P at the Σ7 symmetric tilt GB with (321) boundary plane and [$\bar{1}$11] rotation axis in fcc Rh, segregation site: most open Rh, boundary area per solute atom = 0.81 nm²
functional: DFT-r2SCAN
remark: this method missed its lab check
segregation energy from a substitutional site in bulk Rh (negative if bound): -1.17 eV